## clean Rh(111), surface Rh atom (bonded to 9 Rh, and to O of the adsorbate; 0.1 Å above the adsorbate-free surface's top heavy atom; one of 2 alike) beside intact adsorbed hexafluoroacetylacetone (enol), areal coverage of 1.01 per square nanometer
r²SCAN ΔSCF on r²SCAN+rVV10 geometries results
remark: its lab check passed, but had no case like this
Fermi-referenced Rh 3d5/2 XPS binding energy calibrated to a single measured peak: 306.84 eV
Rh 3d5/2 relative binding energy (substrate line set to zero): -0.38 eV
initial-state contribution to the Rh 3d5/2 core-level shift relative to the substrate peak: -0.42 eV
core-hole screening contribution to the Rh 3d5/2 BE shift relative to the substrate signal: 0.04 eV